Relaxed structures from a DFT study of interstitial H near the interface of amorphous HfO2 on monolayer WS2

They can include metastable forms and reference structures, such as a clean host or a free molecule. Learned potentials proposed many of the starting structures, and made any amorphous part.

A periodic cell (H9Hf46O96S32W16, charge -1), relaxed in r2SCAN+rVV10:
199
Lattice="12.6808 0 0 0 10.9819 0 0 0 19.6542" pbc="T T T"
S 7.593 1.406 1.327
S 1.315 1.392 1.516
S 4.473 1.393 1.538
S 2.886 4.125 1.544
S 6.067 4.128 1.523
S 9.235 4.114 1.523
S 12.402 4.11 1.526
S 1.32 6.863 1.506
S 4.465 6.902 1.526
S 7.649 6.907 1.482
S 10.828 6.857 1.466
S 2.914 9.638 1.509
S 12.454 9.618 1.48
S 6.062 9.67 1.538
S 9.27 9.695 1.53
S 10.795 1.364 1.599
W 9.221 5.99 3.048
W 10.896 8.677 3.034
W 12.46 0.421 3.082
W 2.873 0.471 3.094
W 6.148 0.551 3.086
W 9.016 0.6 3.083
W 7.641 3.111 3.068
W 1.302 3.209 3.109
W 4.477 3.225 3.092
W 10.817 3.23 3.109
W 2.902 5.962 3.088
W 6.08 5.998 3.061
W 12.401 5.956 3.066
W 1.333 8.698 3.06
W 4.474 8.726 3.087
W 7.655 8.727 3.053
S 10.772 1.343 4.636
S 4.485 1.389 4.646
S 9.202 4.148 4.638
S 6.089 4.151 4.617
S 1.315 6.872 4.636
S 4.501 6.888 4.64
S 7.66 6.915 4.617
S 10.805 6.874 4.614
S 2.898 9.615 4.65
S 9.268 9.65 4.551
S 12.442 9.581 4.615
S 6.085 9.653 4.643
S 1.293 1.372 4.665
S 2.908 4.139 4.667
S 12.398 4.149 4.659
S 7.588 1.442 4.82
H 8.977 10.102 6.653
H 11.385 7.426 6.834
H 8.97 3.38 7.141
O 2.473 2.033 7.261
O 11.918 10.673 7.309
O 12.032 2.579 7.389
H 6.281 5.422 7.389
O 12.177 7.506 7.386
O 9.161 10.72 7.376
Hf 10.7 1.187 7.488
O 1.576 4.75 7.635
O 6.673 6.292 7.572
O 3.626 6.614 7.633
O 5.319 3.865 7.793
O 8.925 2.829 7.945
O 4.299 9.774 7.851
O 1.905 9.76 8.014
Hf 3.585 4.72 8.249
Hf 3.092 0.51 8.336
O 5.156 1.082 8.284
Hf 1.025 2.842 8.361
O 11.034 4.971 8.391
Hf 12.649 9.282 8.427
O 7.549 8.952 8.501
Hf 6.584 2.582 8.637
Hf 0.112 5.824 8.58
Hf 3.257 8.197 8.667
Hf 5.973 10.197 8.854
O 1.305 7.491 9.114
O 7.491 0.663 9.258
O 1.031 1.11 9.335
Hf 7.189 7.022 9.267
O 10.429 0.734 9.426
O 9.105 6.412 9.432
O 10.702 8.832 9.437
Hf 9.097 10.044 9.4
O 3.001 3.191 9.585
O 7.458 4.402 9.572
Hf 9.594 4.38 9.613
O 5.282 8.055 9.606
O 0.649 4.256 9.967
O 3.665 5.575 10.14
O 3.153 0.175 10.345
O 0.438 9.688 10.393
O 5.952 2.531 10.522
O 12.167 6.537 10.464
O 11.132 3.183 10.597
O 3.059 8.283 10.818
O 5.78 10.561 10.792
Hf 10.195 7.339 10.949
O 8.43 8.521 10.867
O 8.56 2.648 11.02
O 6.507 6.218 11.117
Hf 1.154 0.508 11.217
Hf 0.875 7.912 11.206
Hf 10.304 1.554 11.311
Hf 4.618 6.929 11.33
O 8.871 10.912 11.328
Hf 7.101 1.059 11.422
Hf 2.875 4.023 11.405
O 10.236 5.323 11.401
Hf 6.83 4.156 11.553
Hf 12.181 4.679 11.643
Hf 4.025 10.152 11.856
O 1.494 5.5 11.983
O 1.769 2.309 12.102
O 11.618 8.265 12.149
O 12.022 0.752 12.247
O 4.85 4.308 12.248
O 5.261 8.585 12.498
O 2.072 10.248 12.527
Hf 8.238 9.288 12.77
O 6.834 2.432 13.05
O 8.182 4.669 13.05
O 9.273 7.391 13.012
O 4.509 0.583 13.084
O 1.497 7.908 13.074
O 3.753 6.572 13.188
O 7.121 10.877 13.193
O 9.778 1.689 13.31
O 12.306 3.598 13.386
O 9.921 9.835 13.569
O 2.766 4.049 13.671
O 12.185 6.172 13.669
Hf 1.793 6.095 14.014
Hf 1.331 2.612 14.139
Hf 11.058 7.949 14.074
Hf 11.13 0.371 14.166
O 6.026 5.97 14.198
Hf 8.51 3.011 14.302
Hf 4.63 4.497 14.427
Hf 8.057 6.284 14.404
Hf 5.045 7.774 14.358
O 7.202 8.322 14.43
Hf 1.61 9.468 14.416
Hf 5.878 0.889 14.454
O 12.24 9.609 14.583
O 1.718 0.563 14.695
O 3.572 9.119 14.875
O 4.768 2.528 15.101
Hf 11.566 4.801 15.165
O 9.997 6.176 15.156
O 12.436 1.774 15.347
O 0.943 4.586 15.338
O 10.194 3.282 15.448
O 1.373 7.549 15.41
O 7.816 4.532 15.52
O 3.435 5.822 15.505
O 7.493 1.787 15.572
O 5.743 10.313 15.72
O 10.164 0.594 15.895
O 9.933 8.701 15.9
O 2.259 2.623 16.115
O 11.992 6.56 16.434
O 5.268 7.801 16.38
O 7.872 6.916 16.502
O 5.302 4.503 16.591
Hf 7.113 8.884 16.646
Hf 1.306 0.732 16.735
O 1.652 9.688 16.673
Hf 3.929 9.535 16.883
Hf 11.27 2.127 16.993
Hf 4.207 2.525 17.068
Hf 10.169 7.078 17.141
O 11.824 4.109 17.152
O 8.135 10.528 17.219
O 3.349 0.556 17.29
Hf 1.232 4.028 17.305
Hf 0.845 7.746 17.277
O 12.078 0.14 17.425
Hf 7.227 5.046 17.352
Hf 10.309 10.111 17.356
Hf 3.831 6.018 17.471
Hf 7.624 1.516 17.55
O 3.08 7.933 17.806
O 5.735 1.619 17.916
O 1.637 5.951 17.868
O 11.607 8.474 17.937
O 0.532 2.243 17.992
O 3.246 4.037 18.047
O 7.909 3.385 18.085
O 5.686 9.362 18.175
O 9.776 1.276 18.329
O 9.171 5.636 18.251
O 8.974 8.49 18.272
O 5.7 6.046 18.515
H 9.526 4.922 18.796
H 5.885 10.032 18.844
H 5.86 6.692 19.215
H 8.883 8.442 19.234
H 9.956 1.424 19.282

A periodic cell (H9Hf46O96S32W16, charge +1), relaxed in r2SCAN+rVV10:
199
Lattice="12.6808 0 0 0 10.9819 0 0 0 19.6542" pbc="T T T"
S 7.621 1.272 1.532
S 6.033 4.016 1.531
S 9.233 4.009 1.533
S 1.306 6.769 1.541
S 7.628 6.773 1.52
S 10.818 6.763 1.514
S 12.408 9.525 1.536
S 1.29 1.262 1.61
S 4.446 1.273 1.564
S 10.818 1.278 1.571
S 2.868 4.008 1.573
S 12.411 4.008 1.551
S 4.443 6.778 1.559
S 2.888 9.526 1.558
S 6.038 9.52 1.565
S 9.223 9.533 1.564
W 12.387 0.344 3.141
W 2.881 0.355 3.149
W 6.043 0.365 3.12
W 9.206 0.375 3.111
W 4.465 3.105 3.124
W 7.63 3.11 3.086
W 10.814 3.119 3.118
W 2.88 5.849 3.121
W 6.051 5.853 3.091
W 9.218 5.855 3.074
W 12.399 5.853 3.096
W 1.302 8.594 3.107
W 4.464 8.599 3.127
W 7.625 8.591 3.1
W 10.826 8.589 3.084
W 1.295 3.104 3.153
S 7.64 6.763 4.649
S 10.793 6.758 4.637
S 9.226 9.488 4.629
S 1.277 1.259 4.708
S 4.47 1.28 4.7
S 7.623 1.294 4.673
S 10.78 1.284 4.679
S 2.896 4.029 4.702
S 6.064 4.032 4.66
S 9.209 4.039 4.654
S 12.387 4.049 4.685
S 1.297 6.765 4.676
S 4.48 6.759 4.674
S 2.878 9.495 4.696
S 6.058 9.51 4.689
S 12.396 9.48 4.664
H 8.993 10.123 6.703
H 11.228 7.466 7.023
O 2.484 2.083 7.232
H 9.006 3.43 7.159
O 12.045 2.603 7.34
O 11.892 10.692 7.279
H 6.272 5.456 7.425
O 12.117 7.546 7.391
O 9.137 10.807 7.367
O 6.685 6.33 7.548
Hf 10.708 1.221 7.552
O 1.582 4.796 7.617
O 3.627 6.654 7.633
O 5.317 3.913 7.789
O 4.302 9.831 7.815
O 8.932 2.843 7.932
O 1.901 9.815 7.974
Hf 3.095 0.562 8.322
O 5.165 1.129 8.263
Hf 1.027 2.888 8.342
Hf 3.584 4.761 8.275
O 11.017 5.014 8.352
Hf 12.649 9.323 8.422
O 7.559 9 8.479
Hf 0.105 5.858 8.575
Hf 3.249 8.258 8.634
Hf 6.583 2.627 8.652
Hf 5.972 10.236 8.844
O 1.296 7.547 9.074
O 7.489 0.709 9.259
O 1.034 1.146 9.299
Hf 7.197 7.066 9.251
O 9.113 6.465 9.42
O 10.698 8.876 9.426
Hf 9.088 10.085 9.415
O 10.454 0.747 9.454
O 2.979 3.23 9.592
O 7.468 4.445 9.556
Hf 9.601 4.435 9.608
O 5.293 8.12 9.57
O 0.601 4.289 9.922
O 3.686 5.594 10.161
O 3.162 0.222 10.329
O 0.445 9.735 10.377
O 5.942 2.58 10.521
O 12.19 6.571 10.46
O 11.118 3.222 10.583
O 3.059 8.336 10.772
O 5.78 10.594 10.784
Hf 10.209 7.383 10.938
O 8.433 8.565 10.86
O 8.543 2.694 11.025
O 6.496 6.259 11.089
Hf 1.171 0.565 11.19
Hf 0.89 7.964 11.189
Hf 10.285 1.609 11.316
Hf 4.621 7.009 11.291
O 8.857 10.963 11.326
Hf 7.082 1.099 11.423
Hf 2.929 4.04 11.442
O 10.254 5.37 11.387
Hf 6.838 4.206 11.548
Hf 12.193 4.698 11.636
Hf 4.029 10.211 11.859
O 1.497 5.482 11.99
O 1.782 2.348 12.107
O 11.646 8.288 12.133
O 12.033 0.807 12.191
O 4.877 4.279 12.278
O 5.235 8.63 12.509
O 2.069 10.281 12.503
Hf 8.244 9.332 12.764
O 8.203 4.725 13.029
O 9.283 7.43 13
O 4.531 0.66 13.058
O 6.848 2.48 13.054
O 3.764 6.569 13.12
O 1.528 7.926 13.059
O 7.128 10.918 13.191
O 9.819 1.763 13.317
O 12.331 3.65 13.414
O 9.95 9.874 13.509
O 2.784 4.078 13.705
O 12.205 6.209 13.739
Hf 1.803 6.12 14.002
Hf 11.046 8.015 14.05
Hf 11.205 0.402 14.098
Hf 1.335 2.646 14.155
O 6.063 5.99 14.165
Hf 8.513 3.065 14.255
Hf 5.016 7.751 14.341
Hf 4.661 4.521 14.433
Hf 8.091 6.33 14.407
O 7.201 8.35 14.417
Hf 1.61 9.502 14.393
Hf 5.889 0.93 14.451
O 12.258 9.657 14.541
O 1.737 0.597 14.67
O 3.545 9.092 14.862
O 4.794 2.557 15.147
Hf 11.628 4.861 15.236
O 10.07 6.263 15.177
O 12.437 1.773 15.367
O 0.988 4.646 15.391
O 1.249 7.569 15.409
O 10.204 3.38 15.453
O 7.886 4.584 15.51
O 3.491 5.946 15.451
O 7.529 1.831 15.554
O 5.713 10.325 15.666
O 10.18 0.524 15.784
O 9.997 8.746 15.888
O 2.247 2.647 16.13
O 5.259 7.801 16.383
O 5.369 4.603 16.545
O 7.904 6.975 16.507
Hf 7.087 8.91 16.574
O 1.625 9.742 16.646
Hf 1.292 0.763 16.712
O 12.011 6.35 16.744
Hf 3.929 9.575 16.843
Hf 10.994 2.123 16.918
Hf 4.232 2.495 17.1
O 8.106 10.514 17.143
O 3.391 0.559 17.216
Hf 10.21 7.154 17.152
O 12.014 3.805 17.316
Hf 7.257 5.09 17.334
Hf 0.885 7.769 17.293
Hf 1.34 4.09 17.354
Hf 3.921 6.1 17.429
Hf 10.294 10.219 17.369
Hf 7.68 1.536 17.522
O 12.087 0.416 17.556
O 3.075 8.003 17.807
O 1.764 5.98 17.874
O 11.695 8.597 17.858
O 5.764 1.611 17.981
O 3.38 4.107 18.011
O 7.893 3.425 18.089
O 5.673 9.452 18.144
O 9.677 1.255 18.19
O 9.218 5.676 18.244
O 9.079 8.565 18.313
O 1.313 2.196 18.352
O 5.761 6.119 18.539
H 5.86 10.29 18.59
H 9.594 4.921 18.712
H 0.811 1.956 19.139
H 5.952 6.874 19.108
H 8.988 8.472 19.268

A periodic cell (H9Hf46O96S32W16, charge +1), relaxed in r2SCAN+rVV10:
199
Lattice="12.6808 0 0 0 10.9819 0 0 0 19.6542" pbc="T T T"
S 7.626 1.425 1.529
S 6.045 4.16 1.541
S 1.311 6.911 1.536
S 7.635 6.915 1.52
S 10.819 6.896 1.512
S 2.893 9.678 1.539
S 9.225 9.683 1.53
S 12.413 9.668 1.508
S 1.297 1.435 1.566
S 4.458 1.431 1.558
S 10.817 1.435 1.558
S 9.238 4.15 1.552
S 2.882 4.163 1.572
S 12.408 4.161 1.551
S 4.449 6.928 1.557
S 6.042 9.676 1.552
W 2.881 0.512 3.125
W 6.048 0.515 3.114
W 9.215 0.518 3.096
W 12.394 0.496 3.106
W 1.299 3.256 3.139
W 4.473 3.254 3.125
W 7.636 3.254 3.098
W 10.822 3.261 3.126
W 2.887 6.001 3.12
W 6.055 6.003 3.094
W 9.222 6.001 3.081
W 12.404 6 3.097
W 1.307 8.744 3.089
W 7.632 8.742 3.083
W 10.827 8.737 3.059
W 4.468 8.754 3.113
S 7.643 6.92 4.649
S 10.799 6.918 4.631
S 9.234 9.634 4.608
S 12.399 9.633 4.636
S 1.276 1.406 4.676
S 4.469 1.423 4.692
S 7.633 1.43 4.672
S 10.793 1.411 4.673
S 2.9 4.176 4.699
S 6.067 4.183 4.667
S 9.218 4.183 4.666
S 12.396 4.193 4.688
S 1.303 6.922 4.67
S 4.484 6.92 4.67
S 2.878 9.655 4.678
S 6.064 9.659 4.675
H 8.988 10.127 6.737
H 11.262 7.42 7.029
O 2.449 1.979 7.215
H 8.994 3.39 7.16
O 11.89 10.67 7.331
O 12.053 2.583 7.358
O 12.146 7.506 7.411
O 9.13 10.81 7.402
H 6.297 5.412 7.454
Hf 10.712 1.207 7.598
O 1.579 4.752 7.618
O 6.667 6.303 7.581
O 3.615 6.643 7.569
O 5.325 3.868 7.779
O 4.294 9.751 7.863
O 8.948 2.826 7.952
O 1.899 9.727 8.002
Hf 3.6 4.755 8.221
Hf 3.068 0.47 8.328
O 5.13 1.078 8.286
Hf 1.054 2.837 8.335
O 11.046 4.992 8.375
O 7.535 8.994 8.506
Hf 12.644 9.283 8.457
Hf 0.127 5.833 8.582
Hf 6.548 2.577 8.705
Hf 3.272 8.161 8.705
Hf 5.949 10.214 8.886
O 1.315 7.482 9.132
O 7.46 0.689 9.301
O 1.03 1.109 9.32
Hf 7.17 7.069 9.277
O 9.092 6.451 9.41
O 10.671 8.871 9.434
O 10.427 0.743 9.499
O 3.003 3.209 9.528
Hf 9.062 10.086 9.458
O 7.446 4.39 9.576
Hf 9.578 4.427 9.588
O 5.26 8.044 9.636
O 0.702 4.261 10.004
O 3.611 5.634 10.078
O 3.131 0.12 10.331
O 12.146 6.554 10.446
O 0.458 9.673 10.399
O 5.894 2.555 10.57
O 11.094 3.217 10.554
O 5.748 10.578 10.821
Hf 10.179 7.375 10.945
O 3.056 8.238 10.902
O 8.413 8.563 10.884
O 8.494 2.663 11.076
O 6.543 6.232 11.118
Hf 1.136 0.504 11.209
Hf 0.884 7.887 11.241
Hf 10.243 1.627 11.348
Hf 2.768 4.059 11.337
O 10.203 5.346 11.373
Hf 4.622 6.823 11.406
O 8.826 10.96 11.384
Hf 7.026 1.069 11.521
Hf 6.82 4.175 11.563
Hf 12.142 4.714 11.613
Hf 4 10.075 11.829
O 1.47 5.607 11.979
O 1.758 2.317 12.066
O 11.63 8.306 12.113
O 11.989 0.777 12.206
O 4.791 4.496 12.165
O 5.319 8.554 12.464
O 2.054 10.261 12.543
Hf 8.209 9.328 12.804
O 9.314 7.388 12.986
O 4.451 0.512 13.094
O 6.743 2.475 13.088
O 8.213 4.628 13.066
O 1.433 7.94 13.158
O 12.242 3.55 13.302
O 3.754 6.608 13.3
O 7.065 10.897 13.279
O 9.769 1.756 13.367
O 2.707 4.096 13.606
O 12.118 6.136 13.591
O 9.913 9.836 13.594
Hf 1.759 6.144 14.033
Hf 11.065 8.016 14.033
Hf 11.171 0.399 14.121
Hf 1.302 2.635 14.108
O 6.064 5.997 14.178
Hf 8.369 2.927 14.327
Hf 4.566 4.597 14.402
Hf 8.121 6.233 14.389
Hf 5.167 7.86 14.356
O 7.353 8.225 14.435
Hf 1.6 9.553 14.432
O 12.259 9.683 14.526
Hf 5.612 0.817 14.609
O 1.642 0.627 14.681
O 3.481 8.906 14.868
O 4.77 2.695 15.042
Hf 11.492 4.724 14.987
O 10.127 6.246 15.168
O 12.34 1.799 15.341
O 0.832 4.566 15.251
O 5.796 9.842 15.434
O 7.838 4.5 15.521
O 0.983 7.527 15.518
O 7.374 1.689 15.62
O 10.141 3.29 15.601
O 3.269 5.751 15.576
O 10.15 0.477 15.839
O 10.154 8.61 15.969
O 2.166 2.679 16.094
O 4.14 0.549 16.216
O 5.272 7.625 16.422
O 7.954 6.834 16.517
O 5.302 4.562 16.629
Hf 7.157 8.743 16.602
Hf 1.181 0.884 16.732
Hf 4.066 9.548 16.742
O 1.81 9.87 16.675
Hf 10.979 2.027 17.009
O 11.768 5.329 16.955
Hf 4.191 2.498 17.063
Hf 1.22 4.238 17.227
Hf 10.333 6.876 17.194
O 8.102 10.402 17.161
Hf 7.232 5.011 17.355
Hf 1.106 7.944 17.399
Hf 10.245 10.102 17.365
O 12.069 0.155 17.471
Hf 3.902 6.056 17.476
Hf 7.632 1.459 17.587
O 0.068 2.707 17.81
O 1.692 6.09 17.901
O 3.181 8.034 17.864
O 11.841 8.113 17.904
O 7.987 3.344 18.032
O 3.167 4.095 17.995
O 5.736 1.697 18.068
O 5.739 9.407 18.095
O 9.671 1.128 18.244
O 2.669 1.239 18.205
O 9.184 8.398 18.301
O 9.133 5.647 18.38
O 5.756 6.014 18.602
H 5.947 10.18 18.634
H 9.472 4.873 18.847
H 2.377 1.539 19.076
H 5.955 6.715 19.232
H 9.014 8.242 19.236

A periodic cell (H9Hf46O96S32W16, charge -1), relaxed in r2SCAN+rVV10:
199
Lattice="12.6808 0 0 0 10.9819 0 0 0 19.6542" pbc="T T T"
S 1.219 1.175 1.538
S 4.381 1.18 1.542
S 7.558 1.178 1.532
S 2.797 3.905 1.532
S 5.963 3.918 1.519
S 9.163 3.912 1.537
S 12.31 3.901 1.52
S 1.223 6.662 1.499
S 4.374 6.679 1.534
S 7.561 6.675 1.516
S 10.735 6.667 1.503
S 2.812 9.427 1.529
S 12.331 9.431 1.515
S 10.738 1.191 1.571
S 5.971 9.42 1.553
S 9.15 9.439 1.559
W 2.801 0.264 3.111
W 5.97 0.266 3.107
W 9.136 0.276 3.115
W 12.325 0.257 3.112
W 1.213 3.011 3.1
W 4.388 3.01 3.11
W 7.554 3.015 3.086
W 10.738 3.025 3.135
W 2.801 5.744 3.078
W 12.324 5.741 3.063
W 5.975 5.755 3.077
W 9.145 5.758 3.075
W 1.226 8.493 3.08
W 4.387 8.502 3.103
W 7.552 8.495 3.095
W 10.754 8.495 3.074
S 1.222 6.66 4.639
S 4.391 6.658 4.646
S 7.561 6.665 4.641
S 10.735 6.662 4.627
S 9.155 9.387 4.631
S 12.332 9.393 4.641
S 1.213 1.176 4.672
S 4.386 1.179 4.676
S 7.545 1.194 4.669
S 10.724 1.182 4.678
S 2.807 3.933 4.666
S 5.979 3.937 4.651
S 9.13 3.946 4.662
S 12.33 3.954 4.669
S 2.798 9.403 4.664
S 5.975 9.41 4.675
H 9.002 10.107 6.711
H 11.246 7.482 7.02
O 2.49 2.089 7.247
H 9.014 3.434 7.172
O 11.928 10.697 7.286
O 12.057 2.604 7.361
O 12.131 7.559 7.399
O 9.168 10.789 7.372
H 6.295 5.469 7.463
Hf 10.728 1.214 7.554
O 1.607 4.811 7.638
O 6.708 6.342 7.584
O 3.65 6.669 7.666
O 5.34 3.926 7.825
O 4.324 9.851 7.83
O 8.941 2.845 7.944
O 1.922 9.839 7.996
Hf 3.118 0.581 8.347
O 5.19 1.145 8.283
Hf 3.607 4.775 8.312
Hf 1.04 2.903 8.363
O 11.028 5.024 8.362
Hf 12.67 9.332 8.446
O 7.582 9.008 8.499
Hf 0.117 5.869 8.593
Hf 6.615 2.638 8.683
Hf 3.268 8.282 8.652
Hf 5.996 10.247 8.866
O 1.309 7.567 9.076
O 7.517 0.715 9.266
O 1.058 1.173 9.335
Hf 7.226 7.073 9.29
O 9.141 6.479 9.447
O 10.725 8.891 9.446
Hf 9.109 10.091 9.435
O 10.477 0.753 9.457
O 2.99 3.247 9.617
Hf 9.627 4.442 9.639
O 7.495 4.464 9.583
O 5.32 8.145 9.583
O 0.598 4.309 9.923
O 3.733 5.596 10.19
O 3.197 0.243 10.348
O 0.475 9.761 10.394
O 5.972 2.587 10.544
O 12.209 6.593 10.474
O 11.141 3.235 10.609
O 3.077 8.353 10.772
O 5.819 10.606 10.802
O 8.457 8.578 10.881
O 8.576 2.698 11.018
Hf 10.235 7.397 10.979
O 6.517 6.274 11.119
Hf 1.198 0.6 11.233
Hf 0.899 7.988 11.207
Hf 10.33 1.607 11.338
Hf 4.641 7.042 11.31
O 8.89 10.972 11.34
O 10.277 5.383 11.405
Hf 7.12 1.114 11.457
Hf 2.975 4.045 11.486
Hf 6.873 4.212 11.586
Hf 12.224 4.72 11.672
Hf 4.069 10.25 11.892
O 1.538 5.474 11.993
O 1.82 2.372 12.147
O 12.063 0.81 12.217
O 11.663 8.318 12.157
O 4.918 4.27 12.311
O 5.247 8.651 12.527
O 2.112 10.318 12.523
Hf 8.289 9.349 12.798
O 4.599 0.717 13.044
O 8.241 4.734 13.049
O 9.317 7.447 13.017
O 6.9 2.497 13.063
O 3.777 6.588 13.108
O 1.553 7.955 13.051
O 7.168 10.934 13.219
O 9.837 1.755 13.314
O 12.346 3.639 13.409
O 9.986 9.886 13.548
O 2.831 4.103 13.735
O 12.229 6.212 13.656
Hf 1.824 6.133 14.023
Hf 11.102 7.993 14.102
Hf 11.212 0.427 14.171
Hf 1.373 2.691 14.23
O 6.075 6.007 14.168
Hf 8.586 3.089 14.309
Hf 8.098 6.35 14.414
Hf 5.021 7.765 14.368
O 7.216 8.377 14.418
Hf 1.653 9.531 14.408
Hf 5.935 0.97 14.48
Hf 4.696 4.531 14.462
O 12.291 9.653 14.576
O 1.772 0.632 14.707
O 3.611 9.183 14.854
O 4.8 2.567 15.164
Hf 11.635 4.846 15.205
O 10.035 6.22 15.155
O 12.469 1.816 15.372
O 0.997 4.654 15.376
O 3.561 6.006 15.437
O 1.424 7.625 15.382
O 10.233 3.339 15.477
O 7.85 4.594 15.53
O 7.553 1.873 15.561
O 5.748 10.394 15.705
O 10.189 0.611 15.824
O 9.943 8.769 15.893
O 2.274 2.672 16.223
O 12.023 6.678 16.372
O 5.3 7.873 16.387
O 7.893 6.986 16.489
O 5.338 4.59 16.59
Hf 7.129 8.955 16.599
O 1.691 9.75 16.657
Hf 1.31 0.796 16.756
Hf 3.957 9.617 16.872
Hf 11.25 2.16 17.062
Hf 4.251 2.557 17.133
Hf 10.203 7.169 17.129
O 11.842 4.175 17.196
Hf 0.87 7.837 17.245
O 8.105 10.602 17.173
Hf 7.238 5.139 17.349
O 12.086 0.144 17.391
O 3.376 0.609 17.356
Hf 3.855 6.111 17.44
Hf 10.274 10.245 17.366
Hf 7.77 1.626 17.529
Hf 1.23 4.073 17.531
O 1.728 6.081 17.728
O 5.828 1.654 17.95
O 3.15 8.045 17.852
O 0.497 2.22 18.042
O 11.607 8.508 17.976
O 3.343 4.13 18.077
O 9.772 1.339 18.219
O 7.863 3.506 18.169
O 8.95 8.568 18.248
O 5.715 9.518 18.165
O 9.206 5.721 18.257
O 5.727 6.178 18.53
H 5.914 10.39 18.538
H 9.59 4.929 18.653
H 5.9 6.984 19.032
H 8.837 8.457 19.198
H 0.998 4.4 19.429
